First-principles data

crystal	system	method	remark	result
a-GaZnO (Ga:Zn = 1:1)	90 O atoms, non-defective cell, melt-quench realization 8	HSE06 on r2SCAN geometries	such values missed their lab check; a learned potential made the glass	overall mean magnitude of the ¹⁷O NMR quadrupolar coupling C_Q 4.35 MHz; mean absolute ¹⁷O quadrupolar coupling constant C_Q over the 53 sites coordinated by 3 metal atoms 5.17 MHz; mean absolute ¹⁷O quadrupolar coupling constant C_Q over the 35 sites coordinated by 4 metal atoms 3.03 MHz
a-InZnO (In:Zn = 1:2)	84 O atoms, non-defective cell, melt-quench realization 6	DFT (r2SCAN)	such values missed their lab check; a learned potential made the glass	overall mean magnitude of the ¹⁷O NMR quadrupolar coupling C_Q 2.66 MHz; mean absolute ¹⁷O quadrupolar coupling constant C_Q over the 10 sites coordinated by 3 metal atoms 4.15 MHz; mean absolute ¹⁷O quadrupolar coupling constant C_Q over the 73 sites coordinated by 4 metal atoms 2.47 MHz
a-InGaO (In:Ga = 1:2)	108 O atoms, non-defective cell, melt-quench realization 7	DFT (r2SCAN)	such values missed their lab check; a learned potential made the glass	overall mean magnitude of the ¹⁷O NMR quadrupolar coupling C_Q 4.53 MHz; mean absolute ¹⁷O quadrupolar coupling constant C_Q over the 82 sites coordinated by 3 metal atoms 4.99 MHz; mean absolute ¹⁷O quadrupolar coupling constant C_Q over the 24 sites coordinated by 4 metal atoms 2.86 MHz
a-InGaO (In:Ga = 1:5)	108 O atoms, non-defective cell, melt-quench realization 8	DFT (r2SCAN)	such values missed their lab check; a learned potential made the glass	overall mean magnitude of the ¹⁷O NMR quadrupolar coupling C_Q 4.91 MHz; mean absolute ¹⁷O quadrupolar coupling constant C_Q over the 94 sites coordinated by 3 metal atoms 5.20 MHz; mean absolute ¹⁷O quadrupolar coupling constant C_Q over the 12 sites coordinated by 4 metal atoms 2.48 MHz